At the r²SCAN+D3(BJ) level, a two-dimensional (2D) nanosheet of β-zirconium nitride chloride (1 monolayer) shows an average electron effective mass of 0.54 mₑ.
At the r²SCAN level, ordered In0.5Ga0.5S (space group Pmn2_1) (remark: doubtful: it relaxed to a cell whose proportions differ from the given one's by over 8%) shows an average electron effective mass of 0.53 mₑ.
According to r²SCAN, In2GaAl3N6 (space group P31m) has an average electron effective mass of 0.20 mₑ.
According to r²SCAN, Al4SbAs3 (space group P-43m) has an average electron effective mass of 0.20 mₑ.
According to PBEsol, ordered Mg0.75Zn0.25Cl2 (space group P1) has an average electron effective mass of 0.47 mₑ.
At the r²SCAN+rVV10 level, a two-dimensional (2D) nanosheet of Sn3S2Se4 (space group Cm) (2L) (remark: doubtful) shows an average electron effective mass of 0.33 mₑ.
According to LDA, W3TeS5 (space group Cm) has an average electron effective mass of 0.53 mₑ.
According to optB86b-vdW, Mg2ZnCdCl8 (space group P-1) has an average electron effective mass of 0.45 mₑ.